| Crystal | Space group | System | Method | Remark | Result | lab value |
|---|---|---|---|---|---|---|
| Sr3Sn5 | Cmcm | - | r2SCAN | - | crystallographic density Dx 5.59 g/cc; energy relative to competing phases 22 meV/atom; cohesive energy per atom 3.34 eV atom⁻¹; DOS at EF 0.41 per eV per atom | - |
| LiFeIr3Al | P3m1 | neutral vacancy on the Li sublattice | r2SCAN | - | total magnetic moment change ΔM upon vacancy formation 0.26 μB | - |
| Nb4SiS4 | I4/mcm | - | r2SCAN | - | E_f -1.07 eV atom⁻¹ | - |
| Rb2SnP2(0 1 0) surface | Ibam | - | r2SCAN | - | specific surface energy 0.20 J/m2 | - |
| tetragonal BaTiO3 | P4mm | - | HSE06 | - | calculated electronic band gap 3.31 eV | band gap = 3.1 eV (single crystal) |
| ErWO4Cl | C2/m | - | r2SCAN | - | E_f -2.85 eV atom⁻¹ | - |
| Zn6Sc5N9 | P-3m1 | - | r2SCAN | - | magnetic moment per atom 0.00 μB per atom | - |
| TiO(NO3)2(1 3 0) surface | C2/c | - | r2SCAN+U+rVV10 | - | specific surface energy 0.15 J/m2 | - |
| RbCu3S2 | P-3m1 | Ni substitutional on Cu | the study of a defect (r2SCAN, against HSE06's band edges) | - | formation energy of the defect with the Fermi level at mid-gap, under growth conditions that favour it 0.79 eV | - |
| ordered PtGe0.5Si0.5 | P2_1 | - | r2SCAN | - | V/N 17.1 Å3/atom | - |
| Ca2NiO3Br | P4/nmm | - | r2SCAN+rVV10 | - | layer exfoliation energy 18.1 meV Å⁻² | - |
| Y2Te2Se | R-3m | - | HSE06 | - | calculated electronic band gap 1.21 eV | - |
| InAl7N8 | Cm | - | r2SCAN | - | magnetic moment per atom 0.00 μB per atom | - |
| AgNiVO4 | R-3 | (0001) surface, slab: large | the study of adsorption in HSE06+D4 (starting from r2SCAN+rVV10's structures) | - | energy of adsorption of CO from the D4-corrected HSE06 hybrid functional -1.05 eV | - |
| hexagonal WSi2(11-21) surface | - | - | r2SCAN+rVV10 | - | specific surface energy 2.34 J/m2 | - |
| Mn4GeAs | P4mm | - | r2SCAN | - | crystallographic density Dx 6.51 g/cc; energy relative to competing phases 6 meV/atom; cohesive energy per atom 3.55 eV atom⁻¹; DOS at EF 0.40 per eV per atom | - |
| CsAg2Te2(0 0 1) surface | I4/mmm | slab: large | BEEF-vdW, on RPBE's structures | relaxed again to a volume 10% larger than its try's | HCOO adsorption energy (BEEF-vdW) -0.78 eV | - |
| CsNdTe2 | P6_3/mmc | - | vdW-DF-cx | 4f levels left out | calculated electronic band gap 1.23 eV | - |
| Zn26PdO27(0 0 1) surface | I4/mmm | - | r2SCAN | - | specific surface energy 0.69 J/m2 | - |
| PtSi | I4/mcm | - | r2SCAN | - | incompressibility 137 GPa | - |
| Ba2BiInO6 | Fm-3m | - | r2SCANh | - | V/N 15.0 Å3/atom | - |
| Na2Ti3Cl8 | R-3m | - | r2SCAN+U | - | crystallographic density Dx 2.46 g/cc; energy relative to competing phases 4 meV/atom | - |
| GdCu8Mg3InSi3Te4Se12 | Pm | - | r2SCAN | - | V/N 23.9 Å3/atom | - |
| ScAsO4 | P2_1/c | - | r2SCAN+rVV10 | - | crystallographic density Dx 4.94 g/cc; energy relative to competing phases 102 meV/atom; cohesive energy per atom 5.54 eV atom⁻¹ | - |